DFT results

formula  symmetry  case  functional  result  measured
LiCuAg3Zn4  Imm2  +1.5% biaxial strain in the (010) plane, other dimensions held  HISS  density of states N(E) averaged over approximately E_F ± 0.2 eV 0.219 states/eV per atom; total energy per atom referenced to zero strain 3.989 meV atom⁻¹; average in-plane normal stress (+ tensile, − compressive) 2.740 GPa  -
Ag3In  I4/mmm  +1.6% uniaxial strain along [001]  BLYP  density of states N(E) averaged over approximately E_F ± 0.2 eV 0.311 states/eV per atom; ⟨v_F⟩ 11.66 10⁵ m/s; total energy per atom referenced to zero strain 0.354 meV atom⁻¹; uniaxial tensile stress (negative in compression) 0.269 GPa  -
PdNiSn4  P4/mmm  +2.25% uniaxial strain along [001]  SOGGA  density of states N(E) averaged over approximately E_F ± 0.2 eV 0.402 states/eV per atom; total energy per atom referenced to zero strain 3.410 meV atom⁻¹; uniaxial tensile stress (negative in compression) 2.334 GPa  -
tetragonal yttrium manganese iron silicide Y2Mn3FeSi4  P-4m2  -  DFT (LDA)  density of states N(E) averaged over approximately E_F ± 0.2 eV 0.531 states/eV per atom; spin polarization P close to the Fermi level -14.47 %; maximum atom-resolved spin moment 1.795 μB  -
tetragonal lanthanum cobalt nickel arsenide LaCoNiAs2  P4/nmm  -  SOGGA  density of states N(E) averaged over approximately E_F ± 0.2 eV 0.544 states/eV per atom  -
monoclinic intermetallic Rh3Ni7  C2/m  -  mBEEF  density of states N(E) averaged over approximately E_F ± 0.2 eV 0.962 states/eV per atom; spin polarization P close to the Fermi level -53.73 %; maximum atom-resolved spin moment 0.916 μB  -
tetragonal intermetallic Ti3Co2Cu  P4/mmm  +0.75% [001]/[100] shear strain  HSEsol  density of states N(E) averaged over approximately E_F ± 0.2 eV 0.845 states/eV per atom; total energy per atom referenced to zero strain 0.137 meV atom⁻¹; τ_shear 0.396 GPa  -
ZrNi4Sb  F-43m  +1.2% biaxial strain in the (001) plane  DFT-PBEsol  density of states N(E) averaged over approximately E_F ± 0.2 eV 0.640 states/eV per atom; spin polarization P close to the Fermi level -32.50 %; maximum atom-resolved spin moment 0.255 μB; total energy per atom referenced to zero strain 2.115 meV atom⁻¹; average in-plane normal stress (+ tensile, − compressive) 2.094 GPa  -
monoclinic In4AlN3As2  Cm  [010] axis strained uniaxially by -1%  DFT-r2SCAN  density of states N(E) averaged over approximately E_F ± 0.2 eV 0.072 states/eV per atom; total energy per atom referenced to zero strain 0.648 meV atom⁻¹; uniaxial tensile stress (negative in compression) -1.106 GPa  -
orthorhombic yttrium germanide Y3Ge7  Cmmm  (001)-plane biaxial strain: +3.6%  DFT-PBEsol  density of states N(E) averaged over approximately E_F ± 0.2 eV 0.410 states/eV per atom; total energy per atom referenced to zero strain 20.08 meV atom⁻¹; average in-plane normal stress (+ tensile, − compressive) 4.149 GPa  -
orthorhombic intermetallic MnFe2CoNi  Fmm2  -  vdW-DF2  density of states N(E) averaged over approximately E_F ± 0.2 eV 1.254 states/eV per atom; spin polarization P close to the Fermi level -1.94 %; maximum atom-resolved spin moment 2.098 μB  -
cubic intermetallic TiCo  Pm-3m  -  rev-vdW-DF2  density of states N(E) averaged over approximately E_F ± 0.2 eV 1.226 states/eV per atom; ⟨v_F⟩ 3.171 10⁵ m/s; spin polarization P close to the Fermi level 5.47 %; maximum atom-resolved spin moment 0.660 μB  -
tetragonal neptunium arsenide NpAs2  P4/nmm  -  DFT (LDA)  density of states N(E) averaged over approximately E_F ± 0.2 eV 2.415 states/eV per atom; spin polarization P close to the Fermi level 85.28 %; maximum atom-resolved spin moment 2.738 μB  ordered moment 1.45 μB (single crystal, for Np, ferromagnetic phase below 18 K, moments along c, neutron diffraction)
PtInSi  P4/nmm  +1.5% uniaxial strain along [110], other dimensions held  DFT-PBEsol  density of states N(E) averaged over approximately E_F ± 0.2 eV 0.339 states/eV per atom; total energy per atom referenced to zero strain 2.299 meV atom⁻¹; uniaxial tensile stress (negative in compression) 2.448 GPa  -
tetragonal Ag  I4/mmm  -  DFT-r2SCAN  density of states N(E) averaged over approximately E_F ± 0.2 eV 0.264 states/eV per atom; ⟨v_F⟩ 14.68 10⁵ m/s  -
monoclinic NiNb2S4Se2  C2/m  -  rVV10  density of states N(E) averaged over approximately E_F ± 0.2 eV 0.201 states/eV per atom; Voigt–Reuss–Hill shear modulus 21.28 GPa; Young's modulus E in the Hill approximation 54.84 GPa; isotropic Poisson ratio (VRH) 0.288  -
orthorhombic intermetallic TiV5  Cmmm  -  DFT (LDA)  density of states N(E) averaged over approximately E_F ± 0.2 eV 1.734 states/eV per atom  -
cubic intermetallic HfPd4Zn  F-43m  -  DFT (LDA)  density of states N(E) averaged over approximately E_F ± 0.2 eV 0.572 states/eV per atom  -
tetragonal ordered Nb2W2.5Mo0.5  P4/mmm  [100] axis strained uniaxially by -2.4%  TM  density of states N(E) averaged over approximately E_F ± 0.2 eV 0.524 states/eV per atom  -
tetragonal intermetallic Ni5Co2Sn  I4/mmm  at 5 GPa  DFT-r2SCAN  density of states N(E) averaged over approximately E_F ± 0.2 eV 0.766 states/eV per atom; spin polarization P close to the Fermi level -54.93 %; maximum atom-resolved spin moment 2.011 μB  -
B11 TiAu  P4/nmm  +3% biaxial strain in the (110) plane  DFT-PBEsol  density of states N(E) averaged over approximately E_F ± 0.2 eV 0.538 states/eV per atom; ⟨v_F⟩ 4.005 10⁵ m/s; total energy per atom referenced to zero strain 26.32 meV atom⁻¹; average in-plane normal stress (+ tensile, − compressive) 8.129 GPa  -
ScCuGa2  Cmcm  -  DFT-HSE06  density of states N(E) averaged over approximately E_F ± 0.2 eV 0.323 states/eV per atom  -
tetragonal In4N2AsSb  P-4m2  -  GAM  density of states N(E) averaged over approximately E_F ± 0.2 eV 0.252 states/eV per atom  -
tetragonal intermetallic Sr2RuPd3Ga4  P-4m2  -  DFT-r2SCAN  density of states N(E) averaged over approximately E_F ± 0.2 eV 0.418 states/eV per atom  -